Compound & System & Functional & Remark & Result \\
\hline
organosilicate glass (SiCOH) with one methyl group to each Si (modelled as Si22C22O33H66) & reaction Si-O + H2S → Si-SH + H-O of one molecule with one Si-O bond, at one 1.65 Å bond picked for a low product, with the attacked Si bonded to 3 O and 1 C, and the leaving O to 2 Si at an angle of 128° to the bond, at the transition state & r²SCAN+rVV10 & the glass is a bond-switching model & partial charge of the attacked silicon from Bader analysis 2.96 e; Bader charge q(O) of the leaving atom -1.50 e; atoms-in-molecules (AIM) net charge of the molecule's sulfur -0.53 e; q$_{Bader}$(transferred H) 0.61 e \\
organosilicate glass (SiCOH) with 25% of the bridging O atoms replaced by CH$_{2}$ (Si$_{32}$C$_{16}$O$_{48}$H$_{32}$ supercell) & reaction Si-C + HBr → Si-Br + H-C of one molecule with one Si-C bond, once the molecule has reacted with one 1.84 Å bond taken as typical, where the attacked silicon was bonded to 3 O and 1 C and the departing carbon to 2 H and 2 Si, making angles of 110°, 110° and 110° with the bond & r²SCAN+rVV10 & the glass is a bond-switching model & partial charge of the attacked silicon from Bader analysis 3.13 e; Bader charge q(C) of the leaving atom -0.73 e; atoms-in-molecules (AIM) net charge of the molecule's bromine -0.70 e; q$_{Bader}$(transferred H) 0.02 e \\